First-principles data

1. Er$_{2}$NiCu (Amm2, no. 38): r2SCAN meta-GGA formation energy from the elements -0.38 eV/atom
2. MgCrO4 (C2/m): r2SCAN meta-GGA formation energy from the elements -2.28 eV/atom; vs experimental value: MgCrO4 (phase not stated): formation enthalpy = -321.1 kcal/mol, or -2.321 eV/atom (298 K)
3. Ti$_{2}$Nb$_{2}$C$_{3}$ (R$\bar{3}$m, no. 166), spin-unpolarized: r2SCAN meta-GGA formation energy from the elements -0.73 eV/atom
4. SnAsTe$_{3}$ (R3m, no. 160): rev-vdW-DF2 formation energy from the elements -0.10 eV/atom
5. K$_{3}$AuGe$_{4}$ (Pmmn, no. 59): r²SCAN+rVV10 formation energy from the elements -0.30 eV/atom
6. CrBrCl$_{2}$ (C2/m, no. 12): r²SCAN+rVV10 formation energy from the elements -1.42 eV/atom
7. Mn5SiB2 (I4/mcm): r²SCAN+rVV10 formation energy from the elements -0.38 eV/atom
8. FeGe8As7Te20 (Cm): r²SCAN+rVV10 formation energy from the elements -0.01 eV/atom